Simulation summary

| crystal | space group | case | method | remark | result |
|---|---|---|---|---|---|
| amorphous In-Zn oxide (In:Zn = 1:5) | - | O atom (neighbours In at 2.11 Å (which has 4 O), Zn at 2.12 Å (5 O), In at 2.16 Å (6 O), Zn at 2.19 Å (4 O); 2.54 Å from the defect) at an O vacancy (charge +1; the missing O was bonded to 3 In; nearest metals In at 1.9 Å, In at 2.2 Å, In at 2.9 Å, Zn at 3.1 Å and Zn at 3.2 Å) | HSE06 on r2SCAN geometries | a learned potential made the glass; it may ionize in a larger cell; this form is never the stable one in HSE06 | net s spin on the atom (in its PAW sphere) 0.006 electrons; net p spin on the atom (in its PAW sphere) 0.059 electrons |
| hafnium zirconium oxide HfZrO₄ | P1̄, No. 2 | P at the O position (P_O), ordered alloy, Wyckoff position 2i with 1 Hf, 2 Zr and 1 O neighbors at an average distance of 2.20 Å | r2SCAN with HSE06 band edges | such peaks were too low in GaN; this method missed its lab check on levels | emission peak if radiative (hole capture at charge -1) 2.18 eV |
| bare W(110) versus amorphous SiO2 with 4.1 OH per nm² | - | initial uptake of tetrakis(dimethylamido)zirconium after the inhibitor bis(dimethylamino)dimethylsilane (100 Pa; a full layer wherever it stays), precursor at 10 Pa | transition-state theory on r2SCAN+rVV10 (no better than guessing on published processes) | this method missed its lab check on sticking probabilities; first steps on ideal surfaces, not a film's selectivity; one patch of a glass that a learned potential made; the slab has a lower form; this approach missed its lab check on selectivity; uptake on SiO2 may be too high; uptake on W(110) may be too high | log10 of the uptake rate on W(110) over that on SiO2 (150 °C) -11.1; log10 of the uptake rate on W(110) over that on SiO2 (250 °C) -9.4; log10 of the uptake rate on W(110) over that on SiO2 (350 °C) -8.2 |
| c-Si | - | substitutional I impurity (I_Si), defect charge of +1 | HSE06 (partly with r2SCAN force constants) + T-matrix | not checked against measurements; rough, as its electronic state depends on the k-points | resonant phonon-scattering frequency 2.1 THz |